compound, functional, Zr-Cl distance (reacting bond in the first reactant) [Å], Zr-Cl Mayer bond order (reacting bond in the first reactant), Hirshfeld charge on the Zr in the first reactant [e], Ge-H distance (reacting bond in the second reactant) [Å], Ge-H Mayer bond order (reacting bond in the second reactant), Hirshfeld charge on the Ge in the second reactant [e]
the gas-phase ligand exchange ZrCl4 + GeH4 → ZrHCl3 + GeH3Cl, ωB97X-D3(BJ), 2.31, 1.12, 0.63, 1.53, 0.96, 0.24